Calculated properties

According to MS2, BaSrInRh₃O₈ (space group R3m) (remark: doubtful: it includes the strain energy of another functional's geometry) has a mixing enthalpy with respect to R3m Sr₂InRh₃O₈ and R3m Ba₂InRh₃O₈ of 9.084 meV per atom.